We ran PW6B95-D3(BJ)//ωB97X-D3(BJ) on the reactant complex of the gas-phase reaction WCl5 + Si(NH2)(OSiH3)3 → W(NHSi(OSiH3)3)Cl4 + HCl (doublet; second reactant: a molecular model of an amino group on oxide; surface modeled: silicon oxynitride) (remark: not checked against measurements; strong spin-orbit coupling is left out) and found that its enthalpy relative to the separated reactants at 298 K is -121.9 kJ/mol. We ran PW6B95-D3(BJ)//ωB97X-D3(BJ) on the reactant complex of the gas-phase oxidative addition Rh(C2H4)Cp + HBr → RhH(C2H4)CpBr (multiplicity = 1) (remark: not checked against measurements) and found that its enthalpy relative to the separated reactants at 298 K is -53.2 kJ/mol. We ran RPBE on Ni_2 on clean RuO2(110) (lowest-lying isomer found, unreacted with the support) (remark: the same calculation in r2SCAN+rVV10 missed its lab check; rests on an intact structure that is metastable against reacting with the surface; the slab's magnetism may be an artefact) and found that its E_b/n relative to isolated adatoms (positive = attractive) is 0.19 eV, its dissociation energy for loss of one atom as an isolated adatom is 0.39 eV, its energy per atom relative to the bulk metal is 1.31 eV and its cluster binding energy per atom with respect to atoms in vacuum (> 0 if bound) is 2.82 eV. We ran HSE06-D3(BJ)//r2SCAN+rVV10 on the reaction C3H7* → H* + C3H6(g) (β-hydride elimination; the group's β H atom goes to the Si atom that bore the alkyl) at the two atoms of one dimer (Si-C3H7 and Si-H) on otherwise hydrogen-covered, 2×1-reconstructed (001) surface of silicon (A_cell = 2.36 nm²) (remark: not checked against measurements) and found that its energy of reaction including desorption of the gaseous product is 1.69 eV, its reaction energy to the bound products, pre-desorption is 1.45 eV and its energy required to desorb the gaseous product is 0.23 eV. We ran r2SCAN on HSE06 geometries on the aluminum-germanium pair (Al_La–Ge_La) in A-lanthanum oxide (charge 0, spin 1/2, about C1 symmetry, nucleus: La with 7 O at 2.38 to 2.80 Å, 5.42 Å from the atom with the most spin) (remark: this charge is never the stable one; the isotropic part lacks core polarization) and found that its ¹³⁹La Fermi contact hyperfine coupling is 21.5 MHz and its b(¹³⁹La) (A∥ = a_iso + 2b) is 2.77 MHz. When an intermediate formed when ReCl5 undergoes gas-phase ligand exchange with Al(CH3)3 to yield Re(CH3)Cl4 and Al(CH3)2Cl (triplet state, old and new bonds both present) is calculated with PBE0-D3(BJ)//ωB97X-D3(BJ) (remark: not checked against measurements; strong spin-orbit coupling is left out), the enthalpy relative to the separated reactants at 298 K is -100.4 kJ/mol. We ran r2SCAN meta-GGA on interstitial O near the a-Al2O3/a-InGaZnO4 interface (6.0 Å into a-InGaZnO4 from interface 2, q = +2: 2 O neighbours, q = -2: 1 Ga + 3 In + 1 Zn neighbours) (remark: one site in one model; a metastable level in HSE06; the glass itself may hold the carrier; the defect moves or rebonds away from this site; not converged with the cell's size; the same calculation in HSE06 missed its lab check) and found that its trap energy E_T − E_V for the +1/0 transition, with respect to the a-InGaZnO4 valence band is 0.25 eV. We ran r2SCAN ΔSCF on r2SCAN+rVV10 geometries on a surface Ti atom (bonded to 5 O; 4.5 Å below the adsorbate-free surface's top heavy atom) beside reacted XeF2 (split into Xe (with no bond to the surface) and 2 × F (on Ti)) on bare anatase-phase TiO2 (101) substrate (adsorbed at a surface density of 0.86 × 10¹⁴ per cm²) (remark: its lab check passed, but had no case like this; other products may be lower; less sure for a transition metal in a compound) and found that its XPS chemical shift of Ti 2p3/2 from the substrate component is -0.17 eV, its initial-state Ti 2p3/2 chemical shift referenced to the substrate signal is -0.22 eV and its final-state term of ΔE_B(Ti 2p3/2) relative to the substrate peak is 0.05 eV.